First-principles data

1. Cd3CaO4 (Cmmm), +1% biaxial strain in the (001) plane, other dimensions held: optB88-vdW energy relative to the unstrained cell 2.561 meV/atom, mean in-plane stress, positive in tension 2.893 GPa
2. Fe5B2Si (#140), uniaxial strain ε = +0.8% along [100]: MACE-MPA-0 (machine-learned potential) energy relative to the unstrained cell 0.448 meV/atom, uniaxial stress, positive in tension 1.882 GPa
3. MnFe2Ni (#123), biaxial ε_∥ = +0.8%, (001) plane: MEAM (force field) energy relative to the unstrained cell 0.624 meV/atom, mean in-plane stress, positive in tension 1.054 GPa
4. CdGeTeO6 (#162), biaxial ε_∥ = -1.5%, (0001) plane: r²SCAN+D3(BJ) energy relative to the unstrained cell 6.784 meV/atom, mean in-plane stress, positive in tension -5.693 GPa
5. Ga3Al2As5 (#119), biaxial ε_∥ = +1%, (001) plane: GFN1-xTB (tight binding) energy relative to the unstrained cell 1.098 meV/atom, mean in-plane stress, positive in tension 0.754 GPa
6. Mg5Pd4Pt (P4/mmm), +1.12% shear strain between [100] and [001]: PET-OMAD-S (machine-learned potential) energy relative to the unstrained cell 0.428 meV/atom, shear stress 0.780 GPa
7. Ag7Cu (#166), biaxial ε_∥ = -3%, (0001) plane: MEAM (force field) energy relative to the unstrained cell 20.72 meV/atom, mean in-plane stress, positive in tension -7.421 GPa
8. BeCaO2 (#122), biaxial ε_∥ = +1%, (001) plane: PET-OMat-S (machine-learned potential) energy relative to the unstrained cell 1.452 meV/atom, mean in-plane stress, positive in tension 2.413 GPa
9. Hg3ZnS2Se2 (Cmm2), -1% uniaxial strain along [100]: PET-OMat-S+D3(BJ) (machine-learned potential) energy relative to the unstrained cell 0.383 meV/atom, uniaxial stress, positive in tension -0.468 GPa
10. BaMg2Si2O7 (#15), biaxial ε_∥ = +4.5%, (001) plane: DFT (PBEsol) energy relative to the unstrained cell 9.771 meV/atom, mean in-plane stress, positive in tension 1.709 GPa
11. A15 V3Au (Pm-3n), -2% uniaxial strain along [110]: CHGNet 0.3.0 (machine-learned potential) energy relative to the unstrained cell 1.148 meV/atom, uniaxial stress, positive in tension -1.435 GPa
12. HfTi3O8 (Cm), -2% biaxial strain in the (100) plane: PET-OMat-S+D3(BJ) (machine-learned potential) energy relative to the unstrained cell 8.253 meV/atom, mean in-plane stress, positive in tension -5.386 GPa
13. Bi2O2Se (#139), [001], [100] shear strain component = +0.75%: vdW-DF2 energy relative to the unstrained cell 0.008 meV/atom, shear stress 0.021 GPa
14. KSbF6 (#225), under uniaxial strain of +1.5% in the [001] direction, other dimensions fixed: DFT-LDA energy relative to the unstrained cell 0.256 meV/atom, uniaxial stress, positive in tension 0.795 GPa
15. Hg4STe3 (#215), +1.5% biaxial strain in (001), no Poisson relaxation: Stillinger-Weber (force field) energy relative to the unstrained cell 4.397 meV/atom, mean in-plane stress, positive in tension 1.460 GPa
16. TiNiGe (P-62m), -0.8% biaxial strain in the (10-10) plane: PET-MAD-S 1.6 (machine-learned potential) energy relative to the unstrained cell 1.350 meV/atom, mean in-plane stress, positive in tension -2.068 GPa